Calculated properties

## VMo2SiC4 (#156)
DFT-PBEsol results
density of states within about 0.2 eV of the Fermi level: 0.402 states/eV per atom
shear modulus (Hill average): 60.41 GPa
Young's modulus (Hill average): 165.5 GPa
elastic constant C13: 165.3 GPa
elastic constant C33: 211.3 GPa
elastic constant C44: 74.80 GPa

## CaB2SnO6 (R-3c)
DFT-HSE06 results
lowest optical phonon at the zone centre (negative if imaginary): 60.96 cm⁻¹

## GaAl2B2As5 (#160)
DFT-PBEsol results
bulk modulus: 86 GPa

## CdO (#225), -2.4% uniaxial strain along [001], other dimensions held
WC results
computed band gap: 0.00 eV
measured: unstrained CdO (Fm-3m): optical gap 2.5 eV (direct)

## Rh3CuAl4 (#123)
optPBE-vdW results
volume: 13.6 Å³ per atom

## CoSi2Al6 (#189)
SevenNet-0 (machine-learned potential) results
volume: 15.3 Å³ per atom

## InWO4 (#65)
mBEEF results
density of states within about 0.2 eV of the Fermi level: 0.189 states/eV per atom

## Sc3RuPt2 (P4/mmm)
DFT-r2SCAN results
resistivity from phonons at 300 K (in the basal plane): 7.064 μΩ cm
resistivity from phonons at 300 K (along c): 10.46 μΩ cm
electron-phonon coupling constant λ: 0.157
electrons' mean free path at 300 K: 20.93 nm